Calculated properties

| compound | space group | case | method | remark | result |
|---|---|---|---|---|---|
| [Co(C$_2$HO$_4$)(H$_2$O)$_5$]²⁺ = [Co(C$_2$O$_4$)(H$_2$O)$_4$]⁺ + H$_2$O + H⁺ (aqueous) | - | ligand, in any protonation state: oxalate | ωB97M-V/SMD//B3LYP-D4 with 12 explicit outer waters plus a DLPNO-CCSD(T) correction found without them | the same calculation in ωB97M-V/SMD missed its lab check; the method's mean absolute error on like measurements is 1.9 log units; a structure keeps a stray imaginary mode; a large T1 diagnostic | −log₁₀ K$_a$ (T = 25 °C) -9.8 |
| single Na adatom on clean InP(110) | - | - | transition-state theory on PBEsol with r2SCAN+rVV10's prefactor | the same calculation in r2SCAN+rVV10 missed its lab check on barriers | Γ$_{hop}$ per path in the second easiest direction at 25 °C 330 s⁻¹; Γ$_{hop}$ per path in the second easiest direction at 100 °C 34000 s⁻¹; Γ$_{hop}$ per path in the second easiest direction at 250 °C 6.6e+06 s⁻¹; Γ$_{hop}$ per path in the second easiest direction at 400 °C 1.2e+08 s⁻¹ |
| gaseous MnCp(CO)2(CNMe) | - | name: dicarbonyl(cyclopentadienyl)(methyl isocyanide)manganese | binary-encounter-Bethe (BEB) theory on G0W0 levels//ωB97X-D3(BJ) | not checked against measurements | electron-impact ionization rate constant (Maxwellian EEDF, T$_e$ = 2 eV) 1.4e-15 m³/s; electron-impact ionization rate constant (Maxwellian EEDF, T$_e$ = 3 eV) 8e-15 m³/s; electron-impact ionization rate constant (Maxwellian EEDF, T$_e$ = 5 eV) 4.2e-14 m³/s; electron-impact ionization rate constant (Maxwellian EEDF, T$_e$ = 10 eV) 2e-13 m³/s |
| monoclinic HfO2 | P21/c | Ba on Hf's site next to Sn on Hf's site, charge -1, spin 1/2, about C1 symmetry, nucleus: O with 1 O at 2.04 Å and 3 Hf at 2.11 to 2.23 Å, with the most spin | PBEsol on HSE06 geometries | - | isotropic ¹⁷O HFCC -55.0 MHz; anisotropic ¹⁷O hyperfine coupling constant b (A∥ = a + 2b) -77.8 MHz; ¹⁷O NQCC -6.29 MHz; Voronoi spin population of the atom 0.483 electrons |
| ordered GeSe$_{0.75}$S$_{0.25}$ | P-1 | Pd$_{Ge}$, ordered alloy, Wyckoff position 2i with 1 S and 2 Se neighbors at an average distance of 2.53 Å | DD-RSH-CAM | may be too deep | E$_{ZPL}$ (hole capture, initial charge -2) 0.89 eV |
| reaction H2* → 2 H* on Ru/Si-terminated CsCl-type RuSi(110) precovered with 14.4 Si per nm² | - | 0.97 nm² surface supercell | RPBE//rev-vdW-DF2 | it binds differently on the clean surface | change in transition-state energy from the clean surface, with both energies relative to the gas 1.06 eV |
| zincblende GaP | F-43m | O$_{P}$-N$_{P}$ pair, charge +1, atom: N with 4 Ga at 1.96 to 2.09 Å, part of the defect | PBEsol ΔSCF on r2SCAN geometries | such values missed their lab check; one k-point can split like atoms by about 0.3 eV | N 1s XPS chemical shift vs. N on the P site (q = 0) 0.40 eV |
| HCOOH* on dmbd-precovered Ru(10-15) (1.2 dmbd/nm²) | - | 1.69 nm² cell, dmbd: 2,3-dimethylbutadiene | RPBE//rev-vdW-DF2 | the same calculation in rev-vdW-DF2 missed its lab check on clean surfaces; an adsorbed state may be short-lived | binding energy to the surface (negative if bound) -0.48 eV |
| pristine GaSb(110) surface | - | etch step (*Sb)2(*SbCl)GaCl → the surface without it + GaCl(g) (GaCl leaving; once the site has reacted with 1 Cl2), surface unit cell of 1.58 nm² | HSE06-D3(BJ)//r2SCAN+rVV10 | not checked against measurements; it's only for a move to another site | reaction energy to the adsorbed products, before desorption 1.07 eV |
| bare Pd(111) | - | surface Pd atom (bonded to 9 Pd, and to Mo of the adsorbate; 0.1 Å below the adsorbate-free surface's top heavy atom; one of 2 alike) beside the adsorbed product of the step MoCl5 → MoCl4* + Cl*, coverage 0.95 per nm² | RPBE ΔSCF on r2SCAN+rVV10 geometries | its lab check passed, but had no case like this; may be in another magnetic state; the product may have lower forms | Pd 3d5/2 core-level binding energy (CLBE, Fermi-level reference, aligned to one measured peak) 335.65 eV; Pd 3d5/2 CLS relative to the substrate component 0.57 eV |
| N on Si's site with added H near the interface of HfO2 on Si(001) | - | 8.2 Å into the Si from interface 2, the lower (001) face of Si against HfO2 | TASK | one site in one model; one charge is only metastable; the same calculation in HSE06 missed its lab check | thermodynamic transition level ε(+2/+1) relative to the Si valence band maximum -0.52 eV |
| otherwise H-terminated 4H-SiC(000-1) | - | reaction PH3(g) → PH2* + H* (dissociative adsorption) at two neighbouring top atoms (bare C and bare C), surface cell area 0.98 nm² | RPBE//r2SCAN+rVV10 | not checked against measurements | energy of adsorption before reaction, with negative values for bound states -0.97 eV; reaction energy from separated reactants to product -3.27 eV |
| a-InGaO (In:Ga = 1:5) | - | O atom (bonded to 3 Ga; 2.97 Å from the defect) at an O vacancy with one H 2.8 Å away (charge -1; as H on metal; the missing O was bonded to 3 Ga; the metals nearest to the vacant site are Ga at 1.5 Å, Ga at 1.7 Å, Ga at 2.2 Å, Ga at 3.2 Å and Ga at 3.3 Å) | r²SCAN | such values missed their lab check; a learned potential made the glass; metals trap two of the electrons, and in HSE06 such forms are almost never as stable as charge +1 | ¹⁷O quadrupole coupling C_Q (eQV_zz/h) 4.74 MHz; quadrupolar asymmetry parameter η$_Q$ 0.37 |
| bare amorphous Al2O3 | - | Cl atom (bonded to Al) of intact adsorbed AlCl3, coverage 0.90 per nm² | r2SCAN on r2SCAN+rVV10 geometries | one small patch, and a learned potential made the glass; partly dissociated, with a bond stretched by over 18%; a bond of the surface opens | ground-state QTAIM charge of Cl -0.80 e; QTAIM charge of Cl in the presence of the core hole, including the hole's charge 0.05 e; increase in the adsorbate's Bader electron population with the core hole (an overestimate of the charge transfer) 0.11 |
| AlN(10-10), with one OH on each top Al and one H on each top N | - | band of the symmetric Mo-O stretch of O bonded to Mo (one mode per cell) at the reacting site after the step O-H* + MoO2Cl2 → O-MoO2Cl* + HCl, 0.9 nm² cell | GGA-PBEsol | not checked against measurements; the product may have lower forms | IR intensity per cell with the field normal to the surface 0.8 km/mol |
| monoclinic Ga$_2$O$_3$ | - | Rh$_{Ga}$, octahedral Ga site, neutral charge state, defect concentration 1 × 10²⁰ cm⁻³, T = 300 K, RTA | HSE06 (partly with r2SCAN force constants) + T-matrix and Boltzmann transport | the same calculation in r2SCAN missed its lab check | upper cutoff frequency for 50% of the cumulative phonon thermal conductivity 2.2 THz; phonon mean free path at 50% cumulative thermal conductivity 76 nm |
| a-GaZnO (Ga:Zn = 1:1) | - | Ga atom (bonded to 4 O at 1.81 to 1.87 Å) (the highest in coupling of 3 such), pristine, quenched model 8 | LAK on r2SCAN geometries | such values missed their lab check; a learned potential made the glass | quadrupole interaction constant C_Q of the ⁷¹Ga nucleus 14.7 MHz |
| amorphous 1:3:6 indium-gallium-zinc oxide | - | Zn atom (bonded to 4 O; 3.47 Å from the defect) (the higher in coupling of 2 such) at an O vacancy holding one H (charge -1; as H on metal; the missing O was bonded to 1 Ga and 3 Zn; nearest metals Zn at 1.5 Å, Ga at 1.7 Å, Zn at 2.0 Å, Zn at 2.3 Å and Ga at 3.5 Å) | LAK on r2SCAN geometries | such values missed their lab check; a learned potential made the glass; metals trap two of the electrons, and in HSE06 such forms are almost never as stable as charge +1 | ⁶⁷Zn quadrupolar coupling constant C_Q 28.3 MHz |
| α-cristobalite SiO$_2$(101) slab with 4.9 single Si–OH groups per square nanometer of surface | - | reaction O-WF5* + tBuOH → O-WF4(OtBu)* + HF (co-reactant's ligand exchange; following O-H* + WF6 → O-WF5* + HF; the grafted W is bonded to one O of the surface), 1.63 nm² surface cell | r2SCAN+rVV10 | not checked against measurements | energy change on reactant adsorption (adsorbed minus separated) -1.01 eV; reaction energy after byproduct desorption, relative to the separated reactants -0.48 eV; relative energy of the adsorbed product state before desorption (separated reactants = 0) -0.66 eV; energy of desorption of the volatile reaction product 0.18 eV |
| amorphous In-Ga-Zn oxide (In:Ga:Zn = 1:1:4) | - | Zn atom (bonded to 4 O at 1.92 to 2.08 Å), defect-free, quenched sample 6 | LAK on r2SCAN geometries | such values missed their lab check; a learned potential made the glass | ⁶⁷Zn quadrupolar coupling constant C_Q 21.1 MHz |
| amorphous In-Ga-Zn oxide (In:Ga:Zn = 5:1:6) | - | In atom (bonded to 5 O and 1 H; to 5 O without the defect; 2.27 Å from the defect) at interstitial H (charge -1; as H on metal; nearest metals Zn at 1.7 Å, Zn at 1.9 Å, In at 2.3 Å, Zn at 2.5 Å and Zn at 3.1 Å) | HSE06 on r2SCAN geometries | such values missed their lab check, which had only other elements; a learned potential made the glass; usually not the lowest form at this charge; includes a lasting rearrangement of the glass | ¹¹⁵In NQCC (C_Q) 284 MHz |
| hexagonal GeO$_2$ | - | P$_{Ge}$-Al$_{Ge}$ pair, charge 0, atom: Al with 4 O at 1.72 to 1.81 Å, part of the defect | HSE06 ΔSCF on r2SCAN geometries | such values missed their lab check, which had only other elements | Al 2p XPS chemical shift vs. Al on the Ge site (q = -1) 1.10 eV |
| single Mn adatom at a square-microfacet (A-type) step on the Zn(0001) surface | - | - | transition-state theory on r2SCAN+rVV10 | this method missed its lab check on barriers; the adatom is metastable, as it's lower once it enters or rearranges the surface | hopping rate per path for step descent at 25 °C 3e+10 s⁻¹; hopping rate per path for step descent at 100 °C 8.7e+10 s⁻¹; hopping rate per path for step descent at 250 °C 2.9e+11 s⁻¹ |
| rock salt Al0.75Sc0.25N with Mg on 2.08% of the cation sites and Hf on 2.08% of the cation sites | - | stress-free, one quasi-random Al34Sc12HfMgN48 cell | r²SCAN | not checked against measurements | lattice parameter a 4.195 Å |
| amorphous In-Zn oxide (In:Zn = 1:1) | - | O atom (of those within 4 Å) whose 1s level changes most at an O vacancy (charge +2) | r2SCAN with half a core hole | such values missed their lab check; a learned potential made the glass; some sites aren't minima in HSE06; some sites include a lasting rearrangement of the glass | O K-edge XAS centroid (528–548 eV, 1 eV broadening, calibrated to the measured ZnO peak), averaged over the 9 sites bonded to 2 In and 2 Zn 538.37 eV; 4-site mean of the normalised first moment M$_1$/M$_0$ of the O K-edge XAS for absorbers bonded to 3 In (528–548 eV integration window, 1 eV broadening, calibrated against the measured ZnO peak) 538.24 eV; O K-edge XAS centroid (528–548 eV, 1 eV broadening, calibrated to the measured ZnO peak), averaged over the 8 sites bonded to 3 In and 1 Zn 538.22 eV; O K-edge XAS centroid (528–548 eV, 1 eV broadening, calibrated to the measured ZnO peak), averaged over the 6 sites bonded to 1 In and 3 Zn 538.73 eV; mean shift of the O K-edge absorption onset relative to the same atom in the defect-free structure (32 sites) -0.19 eV; chemical shift of the O K absorption edge onset relative to the same atom with no defect (bottom of the range over 32 sites) -1.11 eV |
| the product complex of the gas-phase ligand exchange TaH3(CH3O)2 + AlH3 → TaH4(CH3O) + AlH2(CH3O) | - | singlet | PBE0-D3(BJ)//ωB97X-D3(BJ) | not checked against measurements | enthalpy at 298 K with respect to the infinitely separated reactants -147.6 kJ mol⁻¹ |
| wurtzite GaN | P63mc | Cd on Ga's site, charge 0, spin 1/2, about Cs symmetry | PBEsol on HSE06 geometries | - | combined contribution of all cadmium atoms to the net spin magnetisation 0.03 electrons; combined contribution of all gallium atoms to the net spin magnetisation 0.01 electrons; combined contribution of all nitrogen atoms to the net spin magnetisation 0.96 electrons |
| cleavage of the Si–C bond in Si(CH$_3$)(OH)$_2$-CH$_3$, a molecular model of low-k organosilicate glass, by the HF$_2$⁻ ion in water | - | 1 M etchant, 3 more waters treated explicitly, associative channel | LC-ωPBE-D3(BJ)/SMD//B3LYP-D4 | this method missed its lab check | free energy of activation ΔG$_{act}$ (25 °C, max. rise from reactants or any prior minimum) 166.8 kJ mol⁻¹; log10 of the pseudo-first-order Eyring rate constant per bond in s⁻¹ at 25 °C and 1 mol/L etchant -16.4 |
| Si dangling bond (backed by three C) with P in place of the Si near the interface of nitrided SiO2 on the polar faces of 4H-SiC | - | d = 0.7 Å into 4H-SiC, interface 1, 4H-SiC (0001) (Si face)/nitrided SiO$_2$ | HISS | one site in one model; shallow levels aren't counted | stable charge state at the VBM of 4H-SiC 2 e; equilibrium defect charge with E$_F$ aligned to the bottom of the conduction band of 4H-SiC 0.00 e |
| anatase TiO$_2$ | I4$_1$/amd | Co$_{Ti}$, total magnetic moment 4 μB for q = -1 and 3 μB for q = -2 | r²SCAN | a real capture probably passes through an excited state; the host also self-traps holes; from an extrapolated curve; such barriers missed their lab check, and real ones can be far lower | ΔE$_b$ for hole capture, q = -2 (classical, from potential energy curves along the configuration coordinate) 0.52 eV |
| adsorbate-free Ir(111) | - | band of the antisymmetric deformation of CH3 bonded to Al and Ir (the lower in wavenumber of 2 such; one mode per cell) at the reacting site before the step Cl* + AlMe2* → AlMe2Cl (earlier: AlMe2Cl monomer dissociates at its bond to Cl), 1.0 nm² supercell | GGA-PBEsol | not checked against measurements | IR intensity per cell with the field normal to the surface 0.0 km/mol |
| 0.5 ML O(3-fold hollow)/W(110)-(2×1) | - | N atom (in H3N2; bonded to H and N, and to 2 W of the surface) of the adsorbed product of the step N2H4 → NHNH2* + H* (N2H4 dissociates at a bond to H), surface coverage 0.88 nm⁻² | PBEsol ΔSCF on r2SCAN+rVV10 geometries | its lab check passed, but had no case like this; the product may have lower forms | N 1s core-level binding energy (CLBE, Fermi-level reference, aligned to one measured peak) 399.67 eV |